DFT results

Ca4CdCu3O8 in I4/mmm, No. 139 was studied in MACE-MPA-0 (machine-learned potential), where its VRH shear modulus G equals 57.71 GPa, its polycrystalline Young's modulus (Hill) equals 148.6 GPa, its highest Gamma-point phonon wavenumber of the calculated cell equals 644.7 1/cm, its CaCuO2–CaCdO2 mixing energy (P4/mmm endmembers as reference) equals 8.327 meV/atom, its Poisson's ratio (Voigt–Reuss–Hill average) equals 0.287 and its longitudinal acoustic velocity (polycrystalline average) equals 6.327 km s⁻¹.
AgF3 in Pnma was studied in SOGGA, where its computed VBM–CBM gap equals 0.00 eV.
Within DFT-PBEsol, Co2AgNi6Cu6 in Fmm2, No. 42 is found to have a magnetic moment per atom of 0.41 μ_B/atom.
Within r2SCAN+D3(BJ)-ATM, Na substituting for Ca in CaF2 in Pnma (1 in 8) is found to have a substitutional energy of 7.41 eV.
Within r2SCAN+SOC, Au2AgZn in R-3m, No. 166 is found to have a density of states N(E) averaged over approximately E_F ± 0.2 eV of 0.247 states/eV per atom and a mean carrier speed at the Fermi energy of 11.78 10⁵ m/s.
the K2Cd3SnP4 (010) surface in Cm, No. 8 (d_slab = 4.3 Å) was studied in DFT-HSE06, where its computed minimum direct band gap equals 1.610 eV.
Within DFT-r2SCAN, nickel incorporated on the copper sublattice (site 2 of 2) in Cu6InSn in P-6m2, No. 187 (1/18 substitution) is found to have an a of 5.470 Å, a lattice parameter c of 4.295 Å, an average nearest-neighbor distance at the 12-coordinate dopant site of 2.673 Å and a relative change in volume per atom of -0.642 %.
A neutral bismuth vacancy defect (8-fold site) in Ba4Bi2O in P21/m, No. 11 (28-atom supercell) was studied in r2SCAN+D3(BJ), where its computed max. energy gap near E_F equals 0.314 eV and its computed highest occupied to lowest unoccupied eigenvalue gap equals 0.134 eV.
A neutral Ag vacancy (5-fold site) in Sr2Ag3AlSn4 in P-4m2 (30-atom cell, from the pure elements) was studied in DFT-r2SCAN, where its formation enthalpy equals 0.49 eV.
Nb4VTl in Amm2, No. 38 was studied in HISS+SOC, where its computed VBM–CBM gap equals 0.00 eV.
Within r2SCAN+D3(BJ)-ATM, TiAu3Zn2 in P4/mmm, No. 123 is found to have a mean atomic volume of 16.0 Å³/atom.
Rhenium incorporated on the copper sublattice in CuAlTe2 in I-42d, No. 122 (1/10 substitution) was studied in AM05, where its total spin magnetic moment of the cell equals 1.998 μB and its largest on-site spin moment equals 1.083 μB.
Palladium incorporated on the nickel sublattice in Pt3NiCuAl3 in R3, No. 146 (1/4 substitution) was studied in DFT-PBEsol, where its substitutional energy equals -0.66 eV.
Within BEEF-vdW, the Hf5Bi4 (001) surface in I4/m, No. 87 (d_slab = 7.6 Å) is found to have a computed VBM–CBM gap of 0.00 eV.
Cs2Cd2SnTe4 in C2/m, No. 12 was studied in r2SCAN+SOC, where its hole conductivity effective mass (directional harmonic mean) equals 0.895 m_0.
ordered ZrTe1.5Se0.5 in Cm, No. 8 was studied in DFT-PBEsol, where its mean atomic volume equals 24.4 Å³/atom.
A neutral magnesium-on-aluminum antisite in Mg2Ir5AlB2 in P4/mbm, No. 127 (40-atom supercell) was studied in r2SCAN+SOC, where its density of states N(E) averaged over approximately E_F ± 0.4 eV equals 0.311 states/eV per atom.
Within vdW-DF, rhenium incorporated on the vanadium sublattice in scheelite ScVO4 (1/8 substitution) (remark: doubtful: it includes the strain energy of another functional's geometry) is found to have a substitutional energy of 4.26 eV.
Within PET-MAD-S 1.6 (machine-learned potential), germanium incorporated on the phosphorus sublattice in ordered ZnSiP0.5As1.5 in C2, No. 5 (1/4 substitution) is found to have a substitutional energy of 1.41 eV.
Mg5P8 in C2/m, No. 12 was studied in DFT-r2SCAN, where its a equals 6.419 Å, its lattice constant b equals 11.11 Å and its lattice parameter c equals 7.027 Å.
The (101) surface of PdNiCu4 in P4/mmm (10.2 Å film) was studied in DFT-r2SCAN, where its mean nearest-neighbor separation equals 2.457 Å, its slab thickness between the outermost nuclei equals 9.187 Å and its shortest nearest-neighbor distance equals 2.397 Å.
the antiferroelectric KCN (001) surface (d_slab = 5.3 Å) was studied in PBEsol+D3(BJ) (remark: doubtful: it includes the strain energy of another functional's geometry), where its surface energy γ equals 0.36 J/m2.
Within DFT-PBEsol, a (100) film of Sc4Ga2O (about 8 Å thick (on the ordered crystal's own axes), with Al for the outermost Sc) is found to have an E_vac − E_F of 3.75 eV.
Within DFT-HSE06, the (100) surface of BaPt4Si4 in I4/m (12.7 Å film) is found to have a computed VBM–CBM gap of 0.00 eV.
Within DFT-r2SCAN, a neutral F interstitial in Cs2CoS2F in P-3m1 (24-atom cell) is found to have a largest on-site spin moment of 0.103 μB.
Within DFT-r2SCAN, indium incorporated on the copper sublattice in Cu2HgSnTe4 in I-42m, No. 121 (1/8 substitution) is found to have an a of 6.320 Å, a lattice parameter c of 12.58 Å, an average nearest-neighbor distance at the 4-coordinate dopant site of 2.836 Å and a relative change in volume per atom of 3.733 %.
A (111) film of Cs2ThI6 (about 14 Å thick (on the ordered crystal's own axes)) was studied in HSE12, where its computed minimum direct band gap equals 4.299 eV.
Within DFT-r2SCAN, ordered ScSe0.25S0.75 in Pm-3m, No. 221 is found to have an a of 5.285 Å.
Mn2Pd3 in I4/mmm, No. 139 was studied in PBEsol+DMFT (remark: not the ground state), where its computed VBM–CBM gap equals 0.00 eV.
Within DFT-PBEsol, Pd3PtZn2 in P4/mmm, No. 123 is found to have a mean atomic volume of 14.0 Å³/atom.
A neutral manganese vacancy defect in Sr2MnAsO6 in I4/m, No. 87 (40-atom supercell) was studied in PBEsol+DMFT, where its largest persistent d-electron local moment in the paramagnet equals 2.997 μB and its maximum short-time (τ = 0) d-shell moment equals 3.195 μB.
A neutral oxygen interstitial defect in ordered W0.625Mo0.375 in Pmm2, No. 25 (32-atom supercell) was studied in DFT-r2SCAN, where its density of states N(E) averaged over approximately E_F ± 0.4 eV equals 0.510 states/eV per atom.